Computed values

r2SCAN+rVV10 run on MgSc2Te4 in R-3m finished: heat of formation = -1.3 eV per atom